First-principles data

Ir2Cd3 in P-3m1, on the lattice of Ir2In3 by HSE → lowest optical-branch frequency at the BZ center (negative for an imaginary mode) 83.73 cm-1
tetragonal La2P in I41/amd by GGA-PBEsol → lowest optical-branch frequency at the BZ center (negative for an imaginary mode) 62.37 cm-1, ρ_ph(300 K) in the ab plane 53.20 μΩ-cm, ρ_ph(300 K) along c 67.45 μΩ-cm, electron-phonon coupling strength λ 0.539, average distance an electron travels between collisions at room temperature 3.014 nm
rhombohedral AgCuBr6 in R-3 by SevenNet-l3i5 (machine-learned potential) (remark: doubtful: it relaxed to a cell whose proportions differ from the given one's by over 8%) → lowest optical-branch frequency at the BZ center (negative for an imaginary mode) 22.70 cm-1
Ru2NiAl3 in P-3m1, at 5 GPa by HSE → lowest optical-branch frequency at the BZ center (negative for an imaginary mode) 212.2 cm-1
ZnTe in F-43m, +4.5% shear strain between [001] and [110] by GGA-PBEsol → lowest optical-branch frequency at the BZ center (negative for an imaginary mode) 181.7 cm-1
VNO5 in P4/nmm by rVV10 → lowest optical-branch frequency at the BZ center (negative for an imaginary mode) -146.0 cm-1
Hg2SSe in Pmn21 by r²SCAN → lowest optical-branch frequency at the BZ center (negative for an imaginary mode) 14.48 cm-1
tetragonal SrMgPdGe2 in I-4m2, under +4.5% shear between [100] and [001] by GGA-PBEsol → lowest optical-branch frequency at the BZ center (negative for an imaginary mode) 87.42 cm-1